compound; space group; method; remark; energy of mixing from LaSe and LaO in the Fm-3m structure [meV/atom]
La2SeO; P4/mmm; r²SCAN; doubtful: the cell and its end members may not have kept one structure; 386.8